DFT results

## Ga2ZnGeN4 (space group I-42m, tetragonal), at 300 kelvin
r²SCAN results
median free path (heat carriers): 330 nm
median speed (heat carriers): 4.3 km/s
median lifetime (heat carriers): 70 ps

## Cu3Pt9B5 (space group P-62m, hexagonal), free carriers (electrons)
r2SCAN with spin–orbit coupling results
remark: The undoped crystal's own electrons and holes change the coefficient by 10 μV/K or more up to 10²¹ per cm³ at 300 K, up to 10²¹ at 600 K and up to 10²¹ at 900 K, and the second set's often at heavier doping and lower temperature too. Those values hang on the overlap, and on giving electrons and holes the same relaxation time. r2SCAN can close a real gap. HSE06 gives these bands no gap
Seebeck coefficient at 600 K (doping 1e+18 per cm³): -21 μV/K
Seebeck coefficient at 600 K (doping 1e+19 per cm³): -21 μV/K
Seebeck coefficient at 600 K (doping 1e+20 per cm³): -21 μV/K
Seebeck coefficient at 600 K (doping 1e+21 per cm³): -21 μV/K

## divanadium hydride (space group I4_1/amd, tetragonal)
r²SCAN results
phonon-limited resistivity at 300 K: 26 μΩ cm

## lanthanum orthoantimonate (space group P2_1/c, monoclinic), at 600 kelvin
r²SCAN results
frequency below which heat is carried (50%): 54 cm-1
frequency below which heat is carried (90%): 321 cm-1

## BiLa3O7 (space group Cmcm, orthorhombic)
r²SCAN results
volume: 16 Å³ per atom

## lanthanum orthovanadate (space group I4_1/a, tetragonal)
r²SCAN results
strongest infrared line: 754 cm-1
strongest infrared line's intensity: 3510 km/mol
total infrared intensity: 6527 km/mol
highest polar longitudinal frequency: 913 cm-1

## La3YSc4O12 (space group Pm)
HSE results
electronic permittivity: 4.25
refractive index: 2.06
birefringence: 0.041
reflectance below the gap: 0.120
electronic polarisability: 32.4 Å³ per formula unit

## Al8Cu4Y (space group I4/mmm, tetragonal)
r²SCAN results
plasma energy: 4.5 eV
root mean square Fermi speed: 0.69 ×10⁶ m/s
states of both spins at Fermi level: 0.25 per eV per atom
electron phonon coupling lambda: 0.25
transport electron phonon coupling: 0.25
phonon energy below which half of the transport coupling lies: 22 meV